{"formula": "Bi2In", "sg": "No. 191", "xc": "DFT-PBEsol", "calculated bandgap [eV]": 0.00}
{"formula": "InAl2N2As", "sg": "Cm", "case": "C substituting for N (site 1 of 4), 1 in 12", "xc": "r2SCAN+SOC", "density of electronic states g(E) within roughly 0.4 eV on either side of the Fermi level [states/eV per atom]": 0.060}
{"formula": "CsZnBr3", "sg": "C2/m", "case": "(001) surface, 5.8 Å film", "xc": "DFT (LDA)", "E_vac − E_CBM [eV]": 1.89}
{"formula": "BaZnIn3", "sg": "I4mm", "xc": "DFT (r2SCAN)", "density of electronic states g(E) within roughly 0.4 eV on either side of the Fermi level [states/eV per atom]": 0.340}
{"formula": "Hf2CSn", "sg": "No. 160", "case": "(11-20) face, 6.6 Å thick film", "xc": "DFT-PBEsol", "work function φ [eV]": 3.60}
{"formula": "La3Cu4Zn7", "sg": "C2/m", "case": "neutral La-on-Cu antisite (9-fold site), 28-atom cell", "xc": "DFT (r2SCAN)", "density of electronic states g(E) within roughly 0.4 eV on either side of the Fermi level [states/eV per atom]": 0.554}
{"formula": "BiCuO2", "sg": "No. 12", "xc": "hybrid DFT (HSE06)", "calculated bandgap [eV]": 2.28}
{"formula": "BaH2O7Cl2", "sg": "C2/c", "xc": "r2SCAN0", "calculated largest spacing between adjacent energy levels near the Fermi level [eV]": 8.369, "calculated occupied-unoccupied gap [eV]": 8.369}
{"formula": "Cd3Se2Te", "sg": "Fdd2", "case": "S substituting for Se (site 2 of 3), 1 in 8", "xc": "hybrid DFT (HSE06)", "calculated largest spacing between adjacent energy levels near the Fermi level [eV]": 1.469, "calculated occupied-unoccupied gap [eV]": 1.469}
{"formula": "NiY5Se4", "sg": "No. 87", "case": "(110) face, 12.6 Å thick film", "xc": "hybrid DFT (HSE06)", "calculated bandgap [eV]": 0.00}
{"formula": "AgGaTe2", "sg": "P21/c", "experimental value": "AgGaTe2 (chalcopyrite, I-42d): band gap 1.32 eV (direct)", "xc": "hybrid DFT (HSE06)", "calculated bandgap [eV]": 1.30}
{"formula": "GeSb2Te4", "case": "neutral Te vacancy (next to 6 Sb) in a sheet, 28-atom cell, from the pure elements", "xc": "MACE-MPA-0 (machine-learned potential)", "energy of formation [eV]": 1.34}
{"formula": "InScSr", "sg": "No. 129", "case": "(100) face, 7.4 Å thick film", "xc": "rMS-RPBEl", "remark": "doubtful: it includes the strain energy of another functional's geometry", "surface energy per unit area [J/m2]": 0.86}
{"formula": "thortveitite-type Sc2Ge2O7", "sg": "No. 12", "case": "titanium replacing scandium, 1 in every 6 substituted", "xc": "DFT (r2SCAN)", "remark": "doubtful: the cell's symmetry or starting geometry may have kept it from a lower structure", "lattice parameter a [Å]": 6.696, "lattice constant b [Å]": 8.477, "c lattice constant [Å]": 4.929, "mean dopant-site bond length (CN = 6) [Å]": 2.037, "ΔV/V (per-atom volumes) [%]": -0.908}
{"formula": "YNi3AlTl", "sg": "Imma", "xc": "TM", "remark": "doubtful: it includes the strain energy of another functional's geometry", "ΔH_mix relative to YNi3Al2 (Cmmm) and YNi3Tl2 (Cmmm) [meV/atom]": 12.03}
{"formula": "Ni4GdAs2", "sg": "No. 136", "case": "(100) face, 3.6 Å thick film", "xc": "hybrid DFT (HSE06)", "net spin moment [μ_B/atom]": 1.43}